Within HISS, Al1 Ga1 Mg1 S1 Se1 Te2 (P1) (+1% (010) biaxial strain) is found to have a theoretical VBM–CBM gap of 2.98 eV.

Within hybrid DFT (HSE06), wurtzite indium(III) antimonide (+0.75% axial strain in the [0001] direction) is found to have a theoretical VBM–CBM gap of 0.29 eV. Experimentally, unstrained InSb (ZnS type, F-43m) has a band gap of 0.17 eV (298 K).

Ga2 V2 Y1 (I4/mmm) was studied in AM05, where its theoretical VBM–CBM gap equals 0.00 eV.

VAgAl2 (P4/mmm) was studied in hybrid DFT (HSE06), where its theoretical VBM–CBM gap equals 0.00 eV.

Within WC, lithium superoxide (P2₁/c) (remark: doubtful: it relaxed to a cell whose proportions differ from the given one's by over 8%) is found to have a theoretical VBM–CBM gap of 0.24 eV.

Within hybrid DFT (HSE06), trimolybdenum phosphide (Pm-3n) is found to have a theoretical VBM–CBM gap of 0.00 eV. Measurements on Mo3P (I-42m) find a band gap of 0 eV (a metal, no gap).

Within hybrid DFT (HSE06), Rb2AgZrOF5 (I4mm) (on the lattice of Rb2NaZrOF5) is found to have a theoretical VBM–CBM gap of 4.56 eV.

Within AM05, Ba5 Se4 Te1 (Immm) is found to have a theoretical VBM–CBM gap of 1.75 eV.

Ni2 Pd1 Sn4 (R-3m) (at 16 GPa) was studied in HSE12, where its theoretical VBM–CBM gap equals 0.00 eV.

Mo1 V6 (R-3) (-1.5% (0001) biaxial strain) was studied in hybrid DFT (HSE06), where its theoretical VBM–CBM gap equals 0.00 eV.

S7 Se1 Sn3 Zr1 (P3m1) ([11-20], [1-100] shear strain component = +3.38%) was studied in HSE06+D3(BJ), where its theoretical VBM–CBM gap equals 1.13 eV.

Ba1 Cu2 Mg2 (I4/mmm) (+1.5% axial strain in the [001] direction) was studied in hybrid DFT (HSE06), where its theoretical VBM–CBM gap equals 0.00 eV.

W2CrSi2C5 (P3m1) was studied in HSE12, where its theoretical VBM–CBM gap equals 0.00 eV.

Ba2 N2 Ni1 (Fmmm) was studied in r²SCAN+rVV10, where its theoretical VBM–CBM gap equals 0.60 eV.

Within hybrid DFT (HSE06), Ga4 In3 P7 (R3m) is found to have a theoretical VBM–CBM gap of 1.64 eV.

Within hybrid DFT (HSE06), B1 C1 Y10 (C2/m) is found to have a theoretical VBM–CBM gap of 0.00 eV.

Co4 Sc1 Zr1 (F-43m) was studied in hybrid DFT (HSE06), where its theoretical VBM–CBM gap equals 0.00 eV.

Ag1 Bi1 Br8 Cr2 (I422) was studied in DFT (LDA) (remark: not the ground state), where its theoretical VBM–CBM gap equals 0.47 eV.

Within SCAN, N2 Na1 Ta1 (R-3m) (at 10 GPa) is found to have a theoretical VBM–CBM gap of 1.45 eV.

Cu2 I4 Rb1 Tl1 (I222) was studied in PBEsol+D3(BJ), where its theoretical VBM–CBM gap equals 2.51 eV.

Cr1 Cu2 S4 (I-42m) was studied in rVV10, where its theoretical VBM–CBM gap equals 0.25 eV.

Within HISS, Hf1 Si1 Ti1 (P4/nmm) (+0.8% axial strain in the [110] direction) is found to have a theoretical VBM–CBM gap of 0.00 eV.

Within AM05, Ba1 Ca2 Nb1 O9 Sr1 Ta1 (P3m1) is found to have a theoretical VBM–CBM gap of 3.21 eV.

N3 Nb1 Ti1 W1 (Cm) was studied in hybrid DFT (HSE06), where its theoretical VBM–CBM gap equals 0.00 eV.